Calculated properties

* nitrided SiO2 on the polar faces of 4H-SiC, Si atom (bonded to 3 O at 1.62 to 1.64 Å and 1 C at 1.96 Å; 1.0 Å from the defect's centre; 1.4 Å into the amorphous SiO2 from the interface at the C face (000-1) of 4H-SiC) at an O vacancy (charge 0; 0.6 Å into the amorphous SiO2 from the interface at the C face (000-1) of 4H-SiC) in a stack: HSE06 ΔSCF (remark: atoms' shifts narrowly missed their lab check; one small model of the interface; a lower structure may be missing; the frozen core made Si's shifts 12% too large in test molecules; includes this model's interface dipole) Si 2p core-level shift relative to the mean binding energy inside defect-free 4H-SiC 2.20 eV
* 2H-WSe2 (P63/mmc), O on Se's site next to O on Se's site, 2H polytype, at the measured lattice, charge 0, D3h symmetry, local vibrational mode: the highest of 4, shared by the defect's O and O: HSE06 harmonic vibrational frequency 687 cm⁻¹
* Co(CH3N(CH3)CH2CHN(CH3)CH3)Cl2 adsorbed on Co(0001): rev-vdW-DF2 (remark: some starts fell apart, so it may be short-lived) C–C bond length in the adsorbate 1.53 Å, largest Co-Cl bond length inside the adsorbate 2.33 Å
* rhombohedral lanthanum aluminum oxide (R-3c), Fe_Al, net magnetization 4 μB (q = +1), 5 μB (q = 0): HISS (remark: such values missed their lab check) Eem for electron capture at q = +1 (vertical, if radiative) 3.59 eV, vertical optical transition energy for hole ionization at q = +1 2.57 eV
* gaseous Ru(dmbd), name: (2,3-dimethylbutadiene)ruthenium: G0W0@ωB97X-D3(BJ)//ωB97X-D3(BJ) (remark: not checked against measurements) ionization energy of occupied level 19, counted from the highest, degenerate levels grouped 25.4 eV
* fully OH-capped 4H-SiC(0001) surface, one OH per topmost Si, ordered monolayer of the aminosilane C12H29NSi (O-H* + R-SiMe2(NMe2) → O-SiMe2R* + HNMe2, R = octyl): BEEF-vdW on rev-vdW-DF2 geometries (remark: not checked against measurements; on the hexagonally stacked one of this polytype's two terraces; a small difference, which magnifies errors) ΔE per added molecule (2.04 → 2.44 molecules/nm², ΔE < 0 favorable) 1.5 eV, ΔE per added molecule (2.44 → 3.05 molecules/nm², ΔE < 0 favorable) -0.8 eV
* B4 ZnO, potassium replacing zinc, charge 0, spin 1/2, about Cs symmetry, nucleus: Zn with 4 O at 1.95 to 1.98 Å, 4.67 Å from the atom with the most spin, mean of 2 alike: r²SCAN on HSE06 geometries (remark: the sign means little, as η is near 1) quadrupole coupling constant of ⁶⁷Zn -3.86 MHz
* amorphous oxide of Ga and Zn in the atomic ratio 1:1, O atom (bonded to 1 Ga and 2 Zn; to 2 Ga and 1 Zn without the defect; 3.07 Å from the defect) at an O vacancy (charge 0; the missing O was bonded to 2 Ga and 1 Zn; nearest metals Ga at 1.5 Å, Ga at 1.7 Å, Ga at 3.5 Å, Ga at 3.6 Å and Zn at 3.6 Å): r2SCAN (remark: such values missed their lab check; a learned potential made the glass; includes a lasting rearrangement of the glass) nuclear quadrupole coupling constant C_Q of ¹⁷O -3.54 MHz, EFG asymmetry parameter η 0.69